{"formula": "Na2B3O", "sg": "Cmmm", "xc": "r2SCAN+rVV10", "net magnetic moment [μB/atom]": 0.00}
{"formula": "NiAs-type BaO", "sg": "P63/mmc", "xc": "HSEsol", "computed band gap [eV]": 3.73, "experiment": "BaO (Fm-3m): band gap 4.2 eV (single crystal)"}
{"formula": "tetragonal Mg2PoTe", "sg": "I-42d", "xc": "an optimally tuned hybrid (PBE-based, with a spin-orbit correction)", "computed excess of the least direct gap over the band gap, by the optimally tuned hybrid [eV]": 0.00}
{"formula": "rhombohedral Ni2ZrSnS6", "sg": "R3", "xc": "r²SCAN", "volume [Å³/atom]": 19.0}